r2SCAN gives tetragonal ZnNiLaGe2 (I-4m2) an E_form of -0.6 eV/atom.